Simulation summary

With r2SCAN, we obtain for SrIrTeO<sub>6</sub> (space group P-31c) an E<sub>f</sub> of -1.60 eV/atom.

Calculations on MnCo2ZnN (space group P4/mmm) with r2SCAN yield an E<sub>f</sub> of -0.17 eV/atom.

With r2SCAN, we obtain for La<sub>2</sub>MgN<sub>2</sub>Cl<sub>2</sub> (space group I4/mmm) an E<sub>f</sub> of -1.93 eV/atom.

With r2SCAN, we obtain for Ni<sub>6</sub>SnGe (space group P-6m2) an E<sub>f</sub> of -0.14 eV/atom.

With r²SCAN+U, we obtain for CuRh<sub>2</sub>O<sub>4</sub> (space group Fd-3m) an E<sub>f</sub> of -0.92 eV/atom.

Calculations on Li<sub>2</sub>Sb<sub>4</sub>S<sub>7</sub> (space group P-1) with r²SCAN+rVV10 yield an E<sub>f</sub> of -0.57 eV/atom.

With r2SCAN, we obtain for Pd6Au3Al (space group P21/m) an E<sub>f</sub> of -0.33 eV/atom.

With r²SCAN+rVV10, we obtain for C<sub>16</sub>H<sub>17</sub>N<sub>3</sub>O<sub>4</sub> (space group P-1) an E<sub>f</sub> of -0.14 eV/atom.

Calculations on Ce<sub>3</sub>Au<sub>2</sub>Sb<sub>3</sub> (space group P6<sub>3</sub>/mmc) with r²SCAN+rVV10 yield an E<sub>f</sub> of -1.09 eV/atom.

Calculations on MgCuSn (space group P63mc) with r2SCAN yield an E<sub>f</sub> of -0.10 eV/atom.

With r2SCAN, we obtain for Sr<sub>2</sub>CaPd<sub>4</sub>As<sub>3</sub> (space group P-4m2) an E<sub>f</sub> of -0.89 eV/atom.

With r²SCAN+U, we obtain for FeSb<sub>3</sub>(PO<sub>4</sub>)<sub>6</sub> (space group R3) an E<sub>f</sub> of -2.16 eV/atom.

With r²SCAN+rVV10, we obtain for K4BeAs2 (space group R-3m) an E<sub>f</sub> of -0.55 eV/atom.

With r2SCAN, we obtain for BaZnTeO<sub>5</sub> (space group C2/c) an E<sub>f</sub> of -1.85 eV/atom.

Calculations on Sr<sub>2</sub>PtInO<sub>6</sub> (space group Fm-3m) with r2SCAN yield an E<sub>f</sub> of -1.91 eV/atom.

Calculations on Ba<sub>3</sub>Mg<sub>2</sub>Au<sub>4</sub>Ga<sub>2</sub> (space group P-3m1) with r2SCAN yield an E<sub>f</sub> of -0.61 eV/atom.

With r²SCAN+rVV10, we obtain for CsNa2SbS4 (space group I-42m) an E<sub>f</sub> of -1.00 eV/atom.

Calculations on Ca<sub>3</sub>NiIn<sub>3</sub>Si<sub>2</sub> (space group P-62m) with r2SCAN yield an E<sub>f</sub> of -0.48 eV/atom.

With r2SCAN, we obtain for Zn<sub>3</sub>Ga<sub>2</sub>Al (space group P6<sub>3</sub>/mmc) an E<sub>f</sub> of 0.10 eV/atom.

Calculations on Sc<sub>3</sub>Ag<sub>2</sub>Al<sub>7</sub> (space group R-3m) with r2SCAN yield an E<sub>f</sub> of -0.40 eV/atom.

Calculations on Sc4RuRh3 (space group I4/mmm) with r2SCAN yield an E<sub>f</sub> of -0.98 eV/atom.

With r²SCAN+rVV10, we obtain for CsSbBr<sub>6</sub> (space group C2/m) an E<sub>f</sub> of -0.90 eV/atom.

Calculations on KPbNpCl<sub>6</sub> (space group P-31c) with r²SCAN+rVV10 yield an E<sub>f</sub> of -2.06 eV/atom.

Calculations on Sr<sub>2</sub>InPuO<sub>6</sub> (space group P2<sub>1</sub>/c) with r2SCAN yield an E<sub>f</sub> of -2.87 eV/atom.

With r²SCAN+rVV10, we obtain for C<sub>11</sub>H<sub>15</sub>N<sub>5</sub>S (space group P-1) an E<sub>f</sub> of -0.06 eV/atom.

With r2SCAN, we obtain for InNpO4 (space group Cmmm) an E<sub>f</sub> of -2.67 eV/atom.

With r2SCAN, we obtain for FePtAl<sub>2</sub> (space group Fm-3m) an E<sub>f</sub> of -0.69 eV/atom.

With r2SCAN, we obtain for ScAu<sub>6</sub>Zn<sub>8</sub> (space group R-3) an E<sub>f</sub> of -0.28 eV/atom.

With r2SCAN, we obtain for BaLaPd<sub>4</sub>Sn<sub>2</sub> (space group P-6m2) an E<sub>f</sub> of -0.79 eV/atom.

Calculations on YRuIrGe<sub>2</sub> (space group I-4m2) with r2SCAN yield an E<sub>f</sub> of -0.80 eV/atom.

Calculations on Ba<sub>5</sub>PdSe<sub>4</sub> (space group I4/mmm) with r²SCAN+rVV10 yield an E<sub>f</sub> of -1.99 eV/atom.

With r2SCAN, we obtain for La<sub>3</sub>Ni<sub>2</sub>Sn<sub>2</sub> (space group Immm) an E<sub>f</sub> of -0.60 eV/atom.